DFT (PBE) run on Ba2ZrPbO6 [P4/mmm, tetragonal] finished: a-axis lattice constant = 4.294 angstrom, c-axis lattice parameter = 8.550 angstrom, density = 7.047 g/cm³, average distance from each atom to its closest neighbor = 2.301 angstrom, mean bond length at the Pb site for 6-fold coordination = 2.163 angstrom
DFT (PBEsol) run on tetragonal strontium hafnate [I4/mcm, tetragonal], Ca atom occupying a Sr lattice site, 1/6 substitution finished: a-axis lattice constant = 5.686 angstrom, c-axis lattice parameter = 8.238 angstrom, ⟨d_NN⟩ (dopant site, 8-fold coordination) = 2.666 angstrom, relative change in volume per atom = -0.903 %